First-principles data

Ti$_{16}$Ge$_{5}$N$_{12}$ (R3m) by r2SCAN → net moment 0.0 μB/atom
ordered PbSe$_{0.25}$S$_{0.75}$ (Pm$\bar{3}$m) by r2SCAN+rVV10 → net moment 0.0 μB/atom